compound, system, method, remark, change in oxygen K-edge X-ray absorption onset energy from that of the same atom without the defect [eV], "ΔE_centroid (O K-edge XAS, relative to the same atom without the defect) [eV]"
amorphous InGaZnO4, "O atom (neighbours Ga at 1.89 Å (which has 4 O), Ga at 1.92 Å (4 O), In at 2.20 Å (5 O), Zn at 2.20 Å (5 O); 2.54 Å from the defect) at an O vacancy (charge +2; the missing O was bonded to 3 In and 1 Ga; nearest metals Ga at 2.2 Å, In at 2.2 Å, In at 2.3 Å, In at 2.6 Å and Ga at 3.4 Å)", LAK with a full core hole on r²SCAN geometries, such values missed their lab check; a learned potential made the glass, -0.03, -0.16